Simulation summary

According to HSE06 hybrid DFT, LaNi2Ga (No. 166) (remark: doubtful: it includes the strain energy of another functional's geometry) has a formation energy per atom of -0.54 eV/atom.
At the HSE06 hybrid DFT level, Cu on a lattice site in bcc elemental chromium (sublattice concentration 1/32) shows a D(E) averaged from about 0.4 eV below to about 0.4 eV above EF of 0.446 states/eV per atom.
According to r2SCAN meta-GGA, SrGa3Al4 (P4/mmm) has a lattice parameter a of 4.502 Å and a c lattice constant of 7.952 Å.
At the r2SCAN meta-GGA level, a BaPt2GeBi(100) slab (No. 11) (thickness t = 14.3 Å) shows an average distance from each atom to its closest neighbor of 2.689 Å, a distance between the top and bottom atomic planes of the slab of 12.53 Å and a separation of the closest pair of atoms of 2.449 Å.